Within AM05, InGaP2 (space group P3m1) (+1.5% biaxial strain in the (0001) plane) is found to have a hole mass (harmonic mean over directions) of 0.172 m_e.
Within r2SCAN+D3(BJ), CClN (space group Pmmn) (on the lattice of CBrN) (remark: doubtful) is found to have a hole mass (harmonic mean over directions) of 4.386 m_e.
Within DFT-PBEsol, ZnMgSeTe (space group #160) is found to have a hole mass (harmonic mean over directions) of 0.286 m_e, a shear modulus (Hill average) of 17.35 GPa, a Young's modulus (Hill average) of 46.26 GPa, an elastic constant C11 of 70.69 GPa and an elastic constant C12 of 31.37 GPa.
Within SCAN+rVV10, K2Ba2SbBi (space group #99) (remark: doubtful) is found to have a hole mass (harmonic mean over directions) of 0.971 m_e.
Within DFT-r2SCAN, GaInSc3N5 (space group #44) (-4.5% biaxial strain in the (001) plane) is found to have a hole mass (harmonic mean over directions) of 0.461 m_e, an energy relative to the unstrained cell of 72.11 meV/atom and a mean in-plane stress, positive in tension of -23.61 GPa.
Within PBEsol+D3, cadmium metagermanate (space group #167) (at 20 GPa) is found to have a hole mass (harmonic mean over directions) of 1.857 m_e.
Within DFT-HSE06, SnTiBa2O6 (space group #123) (remark: doubtful) is found to have a hole mass (harmonic mean over directions) of 1.109 m_e.
Within TASK, carbon tetrabromide (space group #121) (remark: doubtful) is found to have a hole mass (harmonic mean over directions) of 2.805 m_e.
Within rVV10, C6H10ClNPbS2 (space group #2) (remark: doubtful: it relaxed to a cell whose proportions differ from the given one's by over 8%) is found to have a hole mass (harmonic mean over directions) of 2.511 m_e, a shear modulus (Hill average) of 6.23 GPa, a Young's modulus (Hill average) of 16.13 GPa, a Poisson's ratio (Hill average) of 0.295 and a longitudinal speed of sound in a polycrystal of 2.798 km/s.
Within MGGAC, gahnite (zinc aluminate) (+4.5% shear strain between [001] and [110]) is found to have a hole mass (harmonic mean over directions) of 0.938 m_e.
Within PBEsol+D3(BJ), Mg2SiGeP2As2 (space group #1) (P1 order with 58% unlike pairs) is found to have a hole mass (harmonic mean over directions) of 0.284 m_e.
AlInSb2 (space group #156) was studied in AK13, where its hole mass (harmonic mean over directions) equals 0.200 m_e.
Within DFT-PBEsol, SnBe2SiPAs3 (space group #1) is found to have a hole mass (harmonic mean over directions) of 0.208 m_e.
Within DFT-r2SCAN, WMo3Mg4N8 (space group #44) (-2% biaxial strain in the (001) plane) is found to have a hole mass (harmonic mean over directions) of 0.376 m_e, an energy relative to the unstrained cell of 15.77 meV/atom and a mean in-plane stress, positive in tension of -13.20 GPa.
C18H16Cl2N4O2S2 (space group #2) was studied in rVV10 (remark: doubtful), where its hole mass (harmonic mean over directions) equals 8.307 m_e.
MgCu2SiSe4 (space group Pmn21) (+0.5% uniaxial strain along [010]) was studied in DFT-PBEsol, where its hole mass (harmonic mean over directions) equals 0.379 m_e, its energy relative to the unstrained cell equals 0.097 meV/atom and its uniaxial stress, positive in tension equals 0.315 GPa.
NbLu2LiO6 (space group #14) (+1.6% biaxial strain in the (010) plane) was studied in DFT-PBEsol (remark: doubtful), where its hole mass (harmonic mean over directions) equals 2.208 m_e.
Within DFT-PBEsol, K2LaReN4 (space group I-4) is found to have a hole mass (harmonic mean over directions) of 2.528 m_e.
Within DFT-PBEsol, MgCa3Ge4O12 (space group #6) is found to have a hole mass (harmonic mean over directions) of 2.593 m_e.
Within rVV10, C4H6O2S2 (space group #2) is found to have a hole mass (harmonic mean over directions) of 6.550 m_e.
Within DFT-HSE06, dolomite (MgCaC2O6) (remark: doubtful) is found to have a hole mass (harmonic mean over directions) of 3.920 m_e.
Al2Ca2S5 (space group #164) was studied in PBEsol+D3(BJ), where its hole mass (harmonic mean over directions) equals 0.688 m_e.
Within DFT-PBEsol, Ag2GeS3 (space group #36) is found to have a hole mass (harmonic mean over directions) of 0.802 m_e.
C20H20S2 (space group #2) (at 2 GPa) was studied in DFT-r2SCAN (remark: doubtful), where its hole mass (harmonic mean over directions) equals 2.038 m_e.
Within DFT-PBEsol, GaInZn2MgO6 (space group #6) is found to have a hole mass (harmonic mean over directions) of 0.857 m_e.
Within DFT-r2SCAN, AlB3P3As (space group #8) is found to have a hole mass (harmonic mean over directions) of 0.338 m_e.
Within DFT (LDA), C14H14Cl2N2OZn (space group #2) (at 1 GPa) (remark: doubtful) is found to have a hole mass (harmonic mean over directions) of 1.732 m_e.
Within DFT-r2SCAN, CdZrN2 (space group P3m1) (on the lattice of ZnZrN2) is found to have a hole mass (harmonic mean over directions) of 0.477 m_e, an elastic constant C11 of 447.3 GPa, an elastic constant C12 of 201.7 GPa, an elastic constant C13 of 219.0 GPa and an elastic constant C33 of 453.6 GPa.
C12H8AgN5O3 (space group C2) (at 2 GPa) was studied in HISS (remark: doubtful), where its hole mass (harmonic mean over directions) equals 4.362 m_e.
4H-germanium carbide (-1.5% uniaxial strain along [0001]) was studied in DFT-r2SCAN, where its hole mass (harmonic mean over directions) equals 0.397 m_e, its energy relative to the unstrained cell equals 3.971 meV/atom and its uniaxial stress, positive in tension equals -7.192 GPa.
Within r2SCAN+D3(BJ), C6H4BrN3 (space group Fdd2) is found to have a hole mass (harmonic mean over directions) of 3.018 m_e.
Within rev-vdW-DF2, InAlSe3 (space group Cmc21) is found to have a hole mass (harmonic mean over directions) of 0.631 m_e.